Simulation summary

Crystal; Symmetry; Method; Result
Ba-Ni-Li-Ga compound BaNiLiGa; R3m; PBEsol; "DOS within ~0.2 eV of EF 0.794 states/eV per atom; Fermi velocity averaged over the Fermi surface 2.891 10⁵ m/s; VRH shear modulus G 13.84 GPa; Hill-averaged Young's modulus 37.35 GPa; C11 80.54 GPa; C12 45.11 GPa"
La4SnSe3 (lanthanum tin selenide); I4/mmm; r2SCAN+SOC; DOS within ~0.2 eV of EF 0.438 states/eV per atom